Computed values

r2SCAN+rVV10 predicts that TbZn (110) on ScSb (100) has an interface separation energy of 1.60 J m⁻², a shortest nearest-neighbor distance across the interface of 2.77 angstrom and a ΔΦ (TbZn relative to ScSb) of -0.616 eV.
r2SCAN+rVV10 predicts that NbRu (101) on TiC (100) has an interface separation energy of 3.85 J m⁻², a shortest nearest-neighbor distance across the interface of 2.14 angstrom and a ΔΦ (NbRu relative to TiC) of -0.0754 eV.
r2SCAN+rVV10 gives a (33-1)-oriented surface of In₃AsP₂ (Cc) a surface energy of 0.79 J m⁻².
r2SCAN+rVV10 gives Pt (100) on Ir₃Ge₇ (100) an interface separation energy of 3.78 J m⁻², a shortest nearest-neighbor distance across the interface of 2.41 angstrom and a ΔΦ (Pt relative to Ir₃Ge₇) of 1.46 eV.
r2SCAN+rVV10 with HSE06 band edges gives Pm-3m ScPt3(100) on Pm-3m RbCaF3(100) (remark: this method failed a lab check: a barrier's change between two metals on one substrate) a Schottky barrier Φ_n of 2.06 eV and a Schottky barrier Φ_p of 6.66 eV.
r2SCAN+rVV10 gives PdTe₂ (0001) on BeTe (110) a shortest nearest-neighbor distance across the interface of 2.70 angstrom and an interface dipole of 0.104 eV.
r2SCAN+rVV10 gives Mo₃Al₂C (100) on Ta (110), lattice match 4 an interface separation energy of 4.88 J m⁻², a shortest nearest-neighbor distance across the interface of 2.09 angstrom and a ΔΦ (Mo₃Al₂C relative to Ta) of -0.690 eV.
r2SCAN+rVV10 predicts that Al (100) on LaRh (010) has an interface separation energy of 2.59 J m⁻², a shortest nearest-neighbor distance across the interface of 2.51 angstrom and a ΔΦ (Al relative to LaRh) of 1.48 eV.